{"formula": "Co4GeSi3", "sg": "#146", "case": "[11-20] axis strained by +2%, remaining dimensions unchanged", "xc": "DFT (LDA)", "energy relative to the unstrained structure [meV/atom]": 4.905, "applied uniaxial stress (σ > 0 for tension) [GPa]": 7.199}
{"formula": "TiSn3S8", "sg": "#166", "case": "+1.5% isotropic strain within the (0001) plane", "xc": "SevenNet-l3i5 (machine-learned potential)", "energy relative to the unstrained structure [meV/atom]": 2.516, "average in-plane stress (tensile positive) [GPa]": 1.103}